Computed values

Ti8MnPd3In4 (P4/mmm), (210) surface by r2SCAN → γ_surf 1.6 J/m^2
Mn2Ir2Al (I4/mmm), (105) surface by r2SCAN → γ_surf 2.0 J/m^2
orthorhombic Ba5Nb2PbS10 (Fmm2, orthorhombic), (011) facet by r2SCAN → γ_surf 0.4 J/m^2
tetragonal ordered Mg0.5Zn0.5Se (I-42d, tetragonal), (102) facet by r2SCAN → γ_surf 0.5 J/m^2
rhombohedral O6RhSc3 (R3, rhombohedral), (11-23) facet by r2SCAN+rVV10 → γ_surf 2.0 J/m^2
tetragonal CuNi2Pd2 (I4/mmm, tetragonal), (107) facet by r2SCAN → γ_surf 1.8 J/m^2
orthorhombic AsBa2N3 (Cmcm, orthorhombic), (110) facet by r2SCAN (remark: perhaps lowered by a distortion) → γ_surf 0.7 J/m^2
FeNiAs2 (P21/m), (11-1) surface by r2SCAN → γ_surf 0.9 J/m^2